{"formula": "ordered As2Te1.5S1.5", "sg": "#8", "xc": "DFT-LDA", "remark": "doubtful: it includes the strain energy of another functional's geometry", "excess enthalpy over a mechanical mixture of C2/m As2Te3 and C2/m As2S3 [meV per atom]": 15.14}